Simulation summary

Task: estimate the rev-vdW-DF2 result for the reaction Al(N(CH3)2)F2* → AlF2* + N(CH3)2* on Al/Co-terminated CoAl(110) (remark: this method missed its lab check).
Answer: transition-state energy relative to the adsorbed reactant 0.67 eV and apparent activation energy relative to the gas-phase reactant -1.56 eV

Q: What does RPBE//rev-vdW-DF2 give for the reaction Ti(CH3CH(CH3)O)(NH3)* → Ti(CH3CH(CH3)O)(NH2)* + H* on N/Ti-terminated TiN(100) (remark: the barrier may be too low, as DFT didn't follow the whole path)?
A: The transition-state energy relative to the adsorbed reactant is 0.39 eV.

Task: estimate the rev-vdW-DF2 result for NH₂NH* dissociation to NH₂N* + H* at the (111) surface of molybdenum (remark: this method missed its lab check).
Answer: transition-state energy relative to the adsorbed reactant 1.05 eV

Task: estimate the optB88-vdW//rev-vdW-DF2 result for the decomposition of surface-bound HCOOH to surface-bound COOH and H on Rh(111) with 6.0 coadsorbed CO per nm² (1.01 nm² of surface per periodic cell) (remark: the same calculation in rev-vdW-DF2 missed its lab check on clean surfaces' barriers).
Answer: transition-state energy relative to the adsorbed reactant 0.62 eV and reverse reaction barrier with respect to separately adsorbed products 0.93 eV